Computed values

tetragonal PtNi₂Fe (I4̄m2, no. 119) was studied in r²SCAN with spin-orbit coupling in second variation, where its r2SCAN magnetic anisotropy constant K equals 2.43 MJ/m³, its magnetocrystalline anisotropy energy per magnetic atom (r2SCAN) equals 0.252 meV and its r2SCAN m_orb at the site with the largest local moment equals 0.062 μ_B.
tetragonal OsFeSr₂O₆ (P4/mmm, no. 123) was studied in r²SCAN with spin-orbit coupling in second variation, where its r2SCAN magnetic anisotropy constant K equals 4.87 MJ/m³, its magnetocrystalline anisotropy energy per magnetic atom (r2SCAN) equals 1.863 meV and its r2SCAN m_orb at the site with the largest local moment equals 0.015 μ_B.
Within r²SCAN with spin-orbit coupling in second variation, WMn2B2 (P42/mnm) is found to have a r2SCAN magnetic anisotropy constant K of -3.99 MJ/m³, a magnetocrystalline anisotropy energy per magnetic atom (r2SCAN) of -0.618 meV and a r2SCAN m_orb at the site with the largest local moment of 0.031 μ_B.
orthorhombic barium manganese tetrafluoride (Cmc2₁, no. 36) was studied in r²SCAN with spin-orbit coupling in second variation, where its r2SCAN magnetic anisotropy constant K equals 0.00 MJ/m³, its magnetocrystalline anisotropy energy per magnetic atom (r2SCAN) equals 0.002 meV and its r2SCAN m_orb at the site with the largest local moment equals 0.000 μ_B.
trigonal ReMnCl₆ (P312, no. 149) was studied in r²SCAN with spin-orbit coupling in second variation, where its r2SCAN magnetic anisotropy constant K equals 0.36 MJ/m³, its magnetocrystalline anisotropy energy per magnetic atom (r2SCAN) equals 0.238 meV and its r2SCAN m_orb at the site with the largest local moment equals -0.001 μ_B.
hexagonal BiMn₂Sb (P6̄m2, no. 187) was studied in r²SCAN with spin-orbit coupling in second variation, where its r2SCAN magnetic anisotropy constant K equals 2.47 MJ/m³, its magnetocrystalline anisotropy energy per magnetic atom (r2SCAN) equals 0.711 meV and its r2SCAN m_orb at the site with the largest local moment equals 0.042 μ_B.
Within r²SCAN with spin-orbit coupling in second variation, trigonal MnHfSb₂ (P3̄m1, no. 164) is found to have a r2SCAN magnetic anisotropy constant K of -3.44 MJ/m³, a magnetocrystalline anisotropy energy per magnetic atom (r2SCAN) of -2.009 meV and a r2SCAN m_orb at the site with the largest local moment of 0.041 μ_B.
orthorhombic Mn₄KAsSe₃ (Amm2, no. 38) was studied in r²SCAN with spin-orbit coupling in second variation, where its r2SCAN magnetic anisotropy constant K equals 0.72 MJ/m³, its magnetocrystalline anisotropy energy per magnetic atom (r2SCAN) equals 0.267 meV and its r2SCAN m_orb at the site with the largest local moment equals 0.015 μ_B.
Within r²SCAN with spin-orbit coupling in second variation, trigonal WCrCl₆ (P3̄1m, no. 162) is found to have a r2SCAN magnetic anisotropy constant K of -4.85 MJ/m³, a magnetocrystalline anisotropy energy per magnetic atom (r2SCAN) of -3.236 meV and a r2SCAN m_orb at the site with the largest local moment of -0.021 μ_B.
Within r²SCAN with spin-orbit coupling in second variation, tetragonal Fe₂CuLiTe₄ (I4̄2m, no. 121) is found to have a r2SCAN magnetic anisotropy constant K of -0.38 MJ/m³, a magnetocrystalline anisotropy energy per magnetic atom (r2SCAN) of -0.259 meV and a r2SCAN m_orb at the site with the largest local moment of 0.114 μ_B.
Within r²SCAN with spin-orbit coupling in second variation, MnICl (Pmm2) is found to have a r2SCAN magnetic anisotropy constant K of 0.04 MJ/m³, a magnetocrystalline anisotropy energy per magnetic atom (r2SCAN) of 0.027 meV and a r2SCAN m_orb at the site with the largest local moment of 0.017 μ_B.